formula	space group	case	theory	r_min(V–N), charge state q = -1 [angstrom]	V off-site displacement, q = -1 [angstrom]	r_min(V–N), charge state q = -2 [angstrom]	V off-site displacement, q = -2 [angstrom]
ordered Sc0.125Al0.875N	Cm, no. 8	vanadium-on-aluminum substitution, an ordered alloy, on the 2a site with 4 N neighbours at a mean 1.91 Å	DFT-HSE06	2.00	0.12	2.11	0.15